With r2SCAN, we obtain for substitutional rhenium on the molybdenum site (Re_Mo) in 2H-molybdenum(IV) selenide in P6_3/mmc (1 out of 8) (remark: doubtful) a net spin moment of the cell of 0.124 μB and a largest spin moment on one atom of 0.061 μB.
With PBEsol, we obtain for substitutional carbon on the nitrogen site (C_N) (site 2 of 6) in ordered In0.5Sc0.5N in Cm (1 out of 18) a net spin moment of the cell of 1 μB and a largest spin moment on one atom of 0.440 μB.
Calculations on the neutral tantalum vacancy (V_Ta) in NaTaN2 in R-3m (28-atom host supercell) with BLYP (remark: doubtful: the moment doesn't fit the electron count, so bands are partly filled on this k-mesh) yield a net spin moment of the cell of 4.089 μB and a largest spin moment on one atom of 0.365 μB.
Calculations on the neutral silicon vacancy (V_Si) (site 2 of 2) in Si2GeN4 in P2_1/m (28-atom host supercell) with r2SCAN yield a net spin moment of the cell of 4 μB.
Calculations on substitutional carbon on the nitrogen site (C_N) (next to 3 Al and 3 Sc) in Sc2AlN3 in P-3m1 (1 out of 12) with HSE06 (remark: doubtful) yield a net spin moment of the cell of 0.250 μB and a largest spin moment on one atom of 0.079 μB.
Calculations on substitutional gallium on the zinc site (Ga_Zn) in ordered Mg0.8Zn0.2O in R-3m (1 out of 4) with PBEsol (remark: doubtful) yield a net spin moment of the cell of 0.125 μB and a largest spin moment on one atom of 0.044 μB.
With r2SCAN, we obtain for a neutral N vacancy in γ-Si3N4 in Fd-3m (28-atom cell) (remark: doubtful) a net spin moment of the cell of 0.499 μB and a largest spin moment on one atom of 0.106 μB.
With PBEsol+D3(BJ), we obtain for substitutional calcium on the sodium site (Ca_Na) in elpasolite cesium sodium lanthanum chloride in Fm-3m (1 out of 4) (remark: doubtful: the moment doesn't fit the electron count, so bands are partly filled on this k-mesh) a net spin moment of the cell of 0.508 μB and a largest spin moment on one atom of 0.086 μB.
Calculations on the neutral scandium vacancy (V_Sc) (site 2 of 2) in ordered In0.25Ga0.25Sc0.5N in P3m1 (32-atom host supercell) with r2SCAN yield a net spin moment of the cell of 3 μB and a largest spin moment on one atom of 0.648 μB.
With PBE, we obtain for a neutral Si vacancy (site 1 of 2) in HfZrSi2O8 in I-4m2 (36-atom cell) a net spin moment of the cell of 4 μB and a largest spin moment on one atom of 0.905 μB.
Calculations on C substituting for N in NaH2N in Fddd (1 in 8) with PBE yield a net spin moment of the cell of 1 μB and a largest spin moment on one atom of 0.254 μB.
Calculations on the neutral magnesium vacancy (V_Mg) in rocksalt magnesium monoxide (32-atom host supercell) with rev-vdW-DF2 (remark: doubtful: the moment doesn't fit the electron count, so bands are partly filled on this k-mesh) yield a net spin moment of the cell of 1.826 μB and a largest spin moment on one atom of 0.143 μB.